First-principles data

Crystal  Symmetry  System  Theory  Result  expt.
Cs2HgSnO4  I-4  -  r²SCAN+rVV10  ΔHf -1.41 eV atom⁻¹  -
Mg3PtO5  P-1  no spin  DFT (r2SCAN)  atomic volume 10.7 Å³ per atom  -
AlMo2(BO3)3  P-3c1  -  hybrid DFT (HSE06)  largest atomic magnetic moment 1.76 μ_B; saturation magnetic polarisation Js 0.00 T; E(lowest non-FM order) − E(FM) -19 meV per magnetic atom  -
SrY2SnTe2  P-3m1  -  DFT (r2SCAN)  ΔHf -1.51 eV atom⁻¹  -
CaPtGa2O5  Pnma  -  DFT (r2SCAN)  ΔHf -1.97 eV atom⁻¹  -
Mn2TiSn  Fm-3m  -  DFT (r2SCAN)  largest atomic magnetic moment 3.47 μ_B; saturation magnetic polarisation Js 0.92 T; unsigned degree of spin polarisation at EF 37 %  -
SrFe4V2O12  R3m  -  r²SCAN+U  D_calc 4.16 g/cm^3; energy relative to competing phases 50 meV/atom  -
Y3NiO6  Pbam  -  r²SCAN+U  atomic volume 13.7 Å³ per atom  -
GdInO2  P3m1  -  DFT (r2SCAN)  ΔHf -2.66 eV atom⁻¹  -
MnFe2O4  P3m1  -  derived from the RPA on the spins' coupling (on r²SCAN+U's orbitals)  RPA energy of the ferromagnetic state relative to the most stable antiparallel order 299 meV per magnetic atom  -
Ti2Mn3Al(11-23) slab  P63/mmc  non-spin-polarized  DFT-PBEsol  surface energy σ 2.95 J m-2  -
BaBiSnF7  Pca21  -  DFT (r2SCAN)  ΔHf -3.04 eV atom⁻¹  -
Ta2Ni8Cu2Zn5Al3  P4/mmm  -  DFT (r2SCAN)  D_calc 9.10 g/cm^3; energy relative to competing phases 24 meV/atom; atomization energy per atom 4.30 eV atom⁻¹; density of states at the Fermi energy 0.50 per eV per atom  -
Cu5MnSc6O13  P-6m2  -  r²SCAN+U  net magnetisation per magnetic atom with non-collinear spins allowed 0.00 μ_B  -
orthorhombic NdFeO3  -  -  r²SCAN+U  D_calc 6.90 g/cm^3; energy relative to competing phases -37 meV/atom  density = 6.97 g/cm³ (orthorhombic perovskite, X-ray density)
B2O2S  P21/m  -  r²SCAN+rVV10  D_calc 1.75 g/cm^3; energy relative to competing phases 43 meV/atom; atomization energy per atom 6.11 eV atom⁻¹  -
Ba2MnTaO6  P42/mmc  -  DFT (r2SCAN)  ΔHf -3.01 eV atom⁻¹  -
AgCuO2  C2/m  double counting: following, bands: pbesol, kelvin: 600  PBEsol+DMFT at 600 K  magnetic-ion PDOS normalized to the total DOS at the poorer DMFT gap edge (0 when the gap is absent or determined by a wide band) 0.00 %  -
Be4NiO5  Cmc21  -  r²SCAN+U  atomic volume 7.4 Å³ per atom  -
NiSnSb2S6  P21/c  -  r²SCAN+rVV10  atomic volume 21.4 Å³ per atom  -
NaCr2W2OF11  C2  -  r²SCAN+U  G 24 GPa; Young modulus 61 GPa  -
VCuSi  Pnma  -  DFT (r2SCAN)  net magnetic moment μ 0.60 μB/atom  -
Be2Sb2O7(103) slab  P-1  -  DFT-PBEsol  surface energy σ 1.05 J m-2  -
Pb2TcO4  P42/mbc  -  DFT (r2SCAN)  net magnetic moment μ 0.00 μB/atom  -